First-principles data

Within DFT-r2SCAN, Li4Br3F (space group Pmn21) is found to have an E(VB) − E(VB−1) of 0.00 eV.
Within r2SCAN+rVV10, Fr4I3Cl (space group Cmmm) is found to have an E(VB) − E(VB−1) of 0.01 eV.